First-principles data

Q: What does LAK on r²SCAN geometries give for AlN (P63mc) with Te on 1.39% of the N sites (6.7×10²⁰ cm⁻³) (periodic array of neutral dopants, at the undoped r2SCAN lattice, site symmetry m, no spin-orbit coupling) (remark: not checked against measurements)?
A: The calculated mean energy of the minority-spin Te p level in the gap (above the valence band edge) is 0.70 eV, the calculated bottom of the minority-spin Te p level in the gap (above the valence band edge) is 0.48 eV, the calculated top of the minority-spin Te p level in the gap (above the valence band edge) is 0.93 eV, the filling of the minority-spin Te p level in the gap is 100 % and the share on Te of the minority-spin Te p level in the gap is 39 %.